Calculated properties

| crystal | system | functional | remark | result |
|---|---|---|---|---|
| (101) surface of α-cristobalite SiO2 with 4.9 Q³ silanols/nm² | band of the symmetric C-H stretch of CH3 bonded to O (2 modes per cell) at the reacting site after the step O-Hf(OMe)3* + H2O → O-Hf(OH)(OMe)2* + MeOH (earlier: Hf(OMe)4 monomer binds at O-H and loses OMe as MeOH), computational cell 1.6 nm² in area | GGA-PBEsol | not checked against measurements; the product may have lower forms; rough, from few k-points | IIR per cell (in-plane, x + y) 95 km/mol |
| β-Si3N4(0001) with 6.0 NH2 and 6.0 NH per nm² | band of the N-H stretch of weakly hydrogen-bonded NH2 bonded to Hf and Si (mixed with the antisymmetric N-H stretch of hydrogen-bonded NH2 bonded to Hf and Si; the higher in wavenumber of 2 such; one mode per cell) at the reacting site after the step N-H* + HfI4 → N-HfI3* + HI, 1.5 nm² cell | GGA-PBEsol | not checked against measurements; the product may have lower forms; rough, from few k-points | IIR per cell (in-plane, x + y) 89 km/mol |
| Ge(100)-(2×1), with one OH and one H on each dimer, and every OH on the same side of the row | band of the C-C stretch of CH3 bonded to C (mixed with the rock of CH3 bonded to C; the 3rd highest in wavenumber of 3 such; one mode per cell) at the reacting site after the step O-H* + Hf(NEtMe)4 → O-Hf(NEtMe)3* + HNEtMe, 1.3 nm² cell | GGA-PBEsol | not checked against measurements; the product may have lower forms | surface-normal component of the infrared intensity per cell 5.3 km/mol |
| hydroxylated (0001) surface of hexagonal La2O3 with 10.0 OH groups per square nanometer | band of the O-H stretch of weakly hydrogen-bonded OH bonded to two La (one mode per cell) at the reacting site before the step O-H* + MoO2Cl2 → O-MoO2Cl* + HCl, computational cell 1.2 nm² in area | GGA-PBEsol | not checked against measurements; one of several forms of this termination; rough, from few k-points | IIR per cell (in-plane, x + y) 8.3 km/mol |
| hydroxylated monoclinic HfO2(-111) with terminal and bridging OH densities of 2.3 and 2.3 nm⁻² respectively | band of the Ta-Cl stretch of Cl bonded to Hf and Ta (mixed with the Ta-Cl stretch of Cl bonded to Ta; one mode per cell) at the reacting site after the step O-H* + TaCl5 → O-TaCl4* + HCl, computational cell 1.3 nm² in area | GGA-PBEsol | not checked against measurements; the product may have lower forms; less sure, as it couples to atoms that were held | surface-normal component of the infrared intensity per cell 3.8 km/mol |
| bare Ru(0001) | band of the symmetric Ru-C stretch of CH2 bonded to C and two Ru (one mode per cell) at the reacting site after the step Et* → CH2=CH2* + H* (earlier: Et is adsorbed alone), 1.0 nm² cell | GGA-PBEsol | not checked against measurements; the product may have lower forms | surface-normal component of the infrared intensity per cell 0.2 km/mol |
| H/Si(111) (H-capped everywhere but the reacting site) | band of the Ge-H stretch of GeH bonded to three Si (one mode per cell) at the reacting site before the step Cl* + H* → HCl(g) (at two neighbouring top atoms (Ge-Cl and Ge-H)), computational cell 1.2 nm² in area | GGA-PBEsol | not checked against measurements; rough, from few k-points | IIR per cell (in-plane, x + y) 0.1 km/mol |
| amorphous InGaZnO4 with 6.9 OH/nm² | band of the skeletal bend at Al bonded to four O (mixed with the Ga-O stretch of O bonded to Al, Ga and Zn; the higher in wavenumber of 2 such; one mode per cell) at the reacting site after the step O-AlMe(OiPr)* + H2O → O-Al(OH)(OiPr)* + CH4 (earlier: AlMe2(OiPr) monomer binds at O-H and loses Me as CH4), computational cell 1.2 nm² in area | GGA-PBEsol | not checked against measurements; one small patch, and a learned potential made the glass; the product may have lower forms; less sure, as it couples to atoms that were held; rough, from few k-points | IIR per cell (in-plane, x + y) 58 km/mol |